| formula | symmetry | case | method | remark | result |
|---|---|---|---|---|---|
| Sc4Pt2AgCu | R-3m | neutral Sc vacancy (next to 3 Ag, 1 Cu, 4 Pt and 6 Sc), 32-atom cell, from the pure elements | HSE | doubtful: it includes the strain energy of another functional's geometry | ΔEf 2.33 eV |
| CHf3N2Zr | R3m | - | HSE | - | DOS within ~0.2 eV of EF 0.438 states/eV per atom |
| Sr4SiGe3 | Pmm2 | Pb substituting for Ge (site 3 of 3), 1 in 12 | GGA-PBEsol | - | DOS within ~0.4 eV of EF 0.433 states/eV per atom |
| Cl6CsInPb | P312 | - | SevenNet-l3i5 (machine-learned potential) | - | volume per atom 38.5 A^3/atom |
| Cs2K2ZnBiSb | R3m | - | r²SCAN | - | Hill-averaged shear modulus GH 5.95 GPa; modulus of elasticity (Hill average) 15.17 GPa; VRH Poisson's ratio 0.275; polycrystalline longitudinal sound velocity 2.299 km s⁻¹; polycrystalline shear wave velocity 1.281 km s⁻¹; elastic Debye temperature θD 116.5 K |
| (100) Ag2BeS4Sn surface | I-4 | t_film = 11.3 Å | GGA-PBEsol | - | ionization potential (IP) 5.35 eV |
| Cd2OSe | I-42d | - | r²SCAN | - | enthalpy of formation -0.93 eV/atom |
| (10-11) Al6La2PtSi4 surface | R-3m | t_film = 3.6 Å | r²SCAN | - | work function φ 4.10 eV |
| Ag5InSn | P4/mmm | Sn_Ag (q = 0) (12-fold site), 28-atom supercell | r²SCAN+SOC | doubtful | DOS within ~0.4 eV of EF 0.319 states/eV per atom |
| Al8Mo3 | C2/m | Ag_Al (site 4 of 4), 1 out of 24 | TM | doubtful: it includes the strain energy of another functional's geometry | ΔE_sub 1.98 eV |
| FeHgO | C2/m | (100) surface, 4.3 Å film | GGA-PBEsol | - | surface energy σ 0.63 J/m^2 |
| As4In5Sb | Cm | In_i (q = 0), 30-atom supercell | r²SCAN+D3(BJ)-ATM | - | calculated electronic gap between occupied and empty levels 0.000 eV |
| CoLaO6Po | P312 | - | vdW-DF2 | doubtful: it includes the strain energy of another functional's geometry | enthalpy of formation -1.67 eV/atom |
| (001) Mo11V surface | Immm | t_film = 19.8 Å | HSEsol | doubtful: it includes the strain energy of another functional's geometry | surface energy σ 3.44 J/m^2 |
| LaMo11Ir4 | P1 | middle pair | HSE12s | doubtful: the cells may differ in a second way, such as a distortion that only some of them made, so their differences needn't come from the stated change | DOS within ~0.4 eV of EF 0.777 states/eV per atom |
| (0001) Al3Co surface | P63/mmc | t_film = 7.5 Å | HSE | - | calculated band gap Eg 0.00 eV |
| Y7Pt2Se2 | Imm2 | (010) surface, 15.1 Å film | HSE12 | - | calculated band gap Eg 0.00 eV |
| eta2-AlCu | - | Sn_Cu (site 3 of 3), 1 out of 15 | AM05 | - | DOS within ~0.4 eV of EF 0.253 states/eV per atom |
| Cu8In | I4/mmm | - | SOGGA | - | DOS within ~0.4 eV of EF 0.312 states/eV per atom |
| CuGd2RbS4 | Cmcm | Bi_S (next to 2 Cu), 1 out of 16 | HSE | doubtful | cell spin magnetic moment 56 μB; largest local magnetic moment (spin contribution) 6.869 μB |
| Sb5SeY6 | C2/m | - | DFT-LDA | - | DOS within ~0.4 eV of EF 0.234 states/eV per atom |
| Fe4Pt3Ni | P4/mmm | (110) surface, 3.8 Å film | HSEsol | doubtful: it includes the strain energy of another functional's geometry | surface energy σ 2.32 J/m^2 |
| AlAs2Ga | P3m1 | V_Al (q = 0) (site 2 of 3), 48-atom simulation cell, with respect to the elemental phases | GGA-PBEsol | doubtful | ΔEf 3.66 eV |
| Fe3Ir13 | Amm2 | - | r²SCAN+rVV10 | - | DOS within ~0.4 eV of EF 0.872 states/eV per atom; spin polarization ratio near the Fermi energy 2.39 %; largest local magnetic moment (spin contribution) 3.250 μB |